{"compound": "HfTi2VSe8", "space_group": "#10", "system": "ultrathin sheet, 2-layer stack", "method": "BEEF-vdW", "density of states within about 0.2 eV of the Fermi energy [states/eV per atom]": 0.420, "spin polarization ratio near the Fermi energy [%]": 76.62, "maximum site-projected spin moment [μB]": 1.244}
{"compound": "L21 TiPd2In", "method": "PET-OMat-S (machine-learned potential)", "lowest q = 0 optical phonon frequency ν_opt (minus sign if imaginary) [cm^-1]": 78.08}
{"compound": "ZrMoSi", "space_group": "Pnma", "system": "(010) surface, 5.2 Å film", "method": "DFT (PBEsol)", "γ_surf [J/m²]": 2.78}
{"compound": "Sc5Co2As", "space_group": "#69", "system": "Pb-on-As substitution, 1 out of 4", "method": "vdW-DF3-opt2", "density of states within about 0.4 eV of the Fermi energy [states/eV per atom]": 1.046}
{"compound": "Ni3AgAl4", "space_group": "#123", "system": "neutral Al-on-Ag antisite defect, pure-element reservoirs, 32-atom supercell", "method": "MACE-MPA-0 (machine-learned potential)", "ΔE_f [eV]": 0.33}
{"compound": "CeOBiS2", "space_group": "#129", "method": "DFT (r2SCAN)", "calculated E_g [eV]": 0.00}
{"compound": "Hf2Zr2SSe7", "space_group": "P3m1", "system": "neutral Se vacancy (site 5 of 7), 48-atom cell", "method": "r2SCANh", "remark": "doubtful: the moment doesn't fit the electron count, so bands are partly filled on this k-mesh", "calculated largest energy gap near the Fermi level [eV]": 0.371, "calculated electronic gap between occupied and empty levels [eV]": 0.000, "total spin moment m_s of the cell [μB]": 1.5, "maximum site-projected spin moment [μB]": 0.154}
{"compound": "Ag8Cu", "space_group": "#162", "system": "(0001) facet, slab thickness = 13.9 Å", "method": "DFT (r2SCAN)", "WF [eV]": 4.37}
{"compound": "Bi2Te3-type In2Te3", "space_group": "R-3m", "system": "Sb substituting for Te (6-fold site), 1 in 21", "method": "SevenNet-l3i5 (machine-learned potential)", "remark": "doubtful: it includes the strain energy of another functional's geometry", "substitutional energy [eV]": 0.63}
{"compound": "MgZnAl4O8", "space_group": "#160", "system": "neutral Mg vacancy, pure-element reservoirs, 56-atom supercell", "method": "PET-OMat-S (machine-learned potential)", "ΔE_f [eV]": 8.04}
{"compound": "Hg3Zn3Se3STe2", "space_group": "#8", "method": "DFT (PBEsol)", "mixing enthalpy with respect to Cm Hg3Zn3Se4Te2 and Cm Hg3Zn3S4Te2 [meV atom⁻¹]": -3.531}
{"compound": "Pd20Ag3Au", "space_group": "#139", "method": "DFT (r2SCAN)", "crystallographic density D_x [g cm⁻³]": 11.98, "average nearest-neighbour interatomic distance [Å]": 2.762, "cell parameter a [Å]": 5.546, "lattice parameter c [Å]": 23.87, "mean nearest-neighbour (NN) distance of gold for a coordination number of 12 [Å]": 2.823, "mean nearest-neighbour (NN) distance of silver for a coordination number of 12 [Å]": 2.824}
{"compound": "SrAuZn3", "space_group": "#107", "system": "(100) facet, slab thickness = 4.3 Å", "method": "DFT (r2SCAN)", "WF [eV]": 3.12}
{"compound": "La3ScO6", "space_group": "#38", "system": "Cl-on-O substitution (next to 2 Sc), 1 out of 18", "method": "hybrid DFT (HSE06)", "calculated largest energy gap near the Fermi level [eV]": 4.287, "calculated electronic gap between occupied and empty levels [eV]": 0.682, "total spin moment m_s of the cell [μB]": 1, "maximum site-projected spin moment [μB]": 0.148}
{"compound": "Sc2Rh4ZnGa", "space_group": "#123", "system": "neutral Rh-on-Sc antisite defect (site 1 of 2), pure-element reservoirs, 32-atom supercell", "method": "r2SCAN+SOC", "remark": "doubtful: it includes the strain energy of another functional's geometry", "ΔE_f [eV]": 2.94}
{"compound": "CoPt8", "space_group": "I4/mmm", "system": "(110) surface, 17.5 Å film", "method": "hybrid DFT (HSE06)", "remark": "doubtful: the cells may be in different spin or electronic states, so their differences needn't come from the stated change", "density of states within about 0.2 eV of the Fermi energy [states/eV per atom]": 0.608, "spin polarization ratio near the Fermi energy [%]": -1.42, "maximum site-projected spin moment [μB]": 2.526}
{"compound": "Ti2CoAl", "space_group": "#160", "system": "(11-20) facet, slab thickness = 5.7 Å", "method": "DFT (PBEsol)", "γ_surf [J/m²]": 1.82}
{"compound": "Mg2HgZnTe4", "space_group": "Pm", "system": "neutral Mg vacancy (site 1 of 2), 32-atom cell, from the pure elements", "method": "DFT (PBEsol)", "ΔE_f [eV]": 3.42}
{"compound": "AgZn2AlSe4", "space_group": "#121", "system": "Sb-on-Se substitution, 1 out of 16", "method": "r2SCAN+D3(BJ)-ATM", "remark": "doubtful", "total spin moment m_s of the cell [μB]": 0.334, "maximum site-projected spin moment [μB]": 0.084}
{"compound": "TaCo2B4", "space_group": "#71", "system": "(001) facet, slab thickness = 12.4 Å", "method": "DFT-LDA", "density of states within about 0.2 eV of the Fermi energy [states/eV per atom]": 0.483}
{"compound": "Ca3InGa", "space_group": "#63", "system": "(001) facet, slab thickness = 5.3 Å", "method": "DFT (r2SCAN)", "WF [eV]": 3.00}
{"compound": "TiV3Ru2Si4", "space_group": "#38", "method": "PET-OMat-S (machine-learned potential)", "remark": "doubtful: the cell and its end members may not have kept one structure", "mixing enthalpy with respect to P4/mbm Ti2RuSi2 and P4/mbm V2RuSi2 [meV atom⁻¹]": -0.885}
{"compound": "V3SnSe8", "space_group": "#164", "method": "rev-vdW-DF2", "magnetic moment [Bohr magnetons per atom]": 0.25}
{"compound": "Cs4CdFeF8", "space_group": "#65", "method": "DFT-LDA", "remark": "doubtful: it includes the strain energy of another functional's geometry", "E_f [eV atom⁻¹]": -2.61}